Q: What does r2SCANh give for Na3Ga3Te2O12 in Ia-3d?
A: The heat of formation is -1.76 eV per atom.